DFT results

With r2SCAN meta-GGA, we obtain for rhombohedral BaO₃Ti [R-3] a self-trapping energy of the electron polaron of 0.60 eV, a separation between the self-trapped electron level and the bottom of the conduction band of 1.37 eV and a Ti-centered electron polaron level depth of 1.37 eV.

With r2SCAN meta-GGA, we obtain for rhombohedral KNbO₃ [R3m] (remark: no self-trapped carrier was found) a self-trapping energy of the electron polaron of 0.00 eV.

With r2SCAN meta-GGA, we obtain for orthorhombic INa₂NbO₇ [Imma] a self-trapping energy of the electron polaron of 0.84 eV and a separation between the self-trapped electron level and the bottom of the conduction band of 2.49 eV.

Calculations on monoclinic Ag₃LiO₆Ti₂ [C2/m] with r2SCAN meta-GGA (remark: no self-trapped carrier was found) yield a self-trapping energy of the electron polaron of 0.00 eV.